DFT results

When the reaction O-Mo(NtBu)2(NMe2)* + H2O → O-Mo(NtBu)(NHtBu)(NMe2)(OH)* (addition across a double bond; following O-H* + Mo(NtBu)2(NMe2)2 → O-Mo(NtBu)2(NMe2)* + HNMe2; the grafted Mo is bonded to one O of the surface) on OH-terminated α-cristobalite SiO<sub>2</sub>(101), 4.9 single SiOH/nm² (1.63 nm² cell) is calculated with transition-state theory on RPBE//r2SCAN+rVV10 (remark: not checked against measurements), the lg(r/s⁻¹) per free surface site, gas → TS, 1 Torr, 100 °C is -5.9, the lg(r/s⁻¹) per free surface site, gas → TS, 1 Torr, 200 °C is -4.3, the lg(r/s⁻¹) per free surface site, gas → TS, 1 Torr, 300 °C is -3.3, the lg(r/s⁻¹) per free surface site, gas → TS, 1 Torr, 400 °C is -2.5 and the common logarithm of the rate constant in s⁻¹ for the adsorbed reactant to cross the barrier at 100 °C is 2.8.